Simulation summary

a-InGaZnO4 obtained at a quenching rate of 270 K ps⁻¹, O atom (bonded to 2 In, 1 Ga and 1 Zn at 1.87 to 2.32 Å), defect-free quenched configuration #2 by LAK on r2SCAN geometries (remark: such values missed their lab check; a learned potential made the glass) → ¹⁷O quadrupole coupling constant (C_Q) 2.42 MHz